DFT results

Task: estimate the DFT-r2SCAN result for a Nb substitutional on Hf paired with a N substitutional on O (Nb_Hf–N_O) in baddeleyite-type hafnium oxide (charge 0, on the O site with 4 Hf at 2.14 to 2.25 Å, atom: Nb with 1 N at 1.94 Å and 6 O at 1.98 to 2.24 Å, part of the defect).
Answer: Bader charge of Nb (ground state) 2.72 e

Q: What does r²SCAN on r²SCAN+rVV10 geometries give for a Nb atom (in Cl3Nb; bonded to 3 Cl, and to 4 Si and 3 Co of the surface) of reacted NbCl5 (split into Cl3Nb (on Co and Si) and 2 × Cl (on Si)) on CoSi₂(111) (bare, Si-Co-Si termination) (θ = 0.91 nm⁻²) (remark: other products may be lower)?
A: The Bader charge of Nb (ground state) is 1.51 e, the Bader charge of Nb (with the core hole, counting its charge) is 0.99 e and the adsorbate's gain of Bader electrons with the core hole (which overstates the charge transfer) is 1.44.

Task: estimate the DFT-r2SCAN result for H at an interstitial site paired with a Nb substitutional on W (Hᵢ–Nb_W) in 2H-tungsten diselenide (2H polytype, at the measured lattice, charge 0, atom: Nb with 1 H at 1.98 Å, 6 Se at 2.55 to 2.59 Å and 2 W at 3.27 Å, part of the defect).
Answer: Bader charge of Nb (ground state) 1.48 e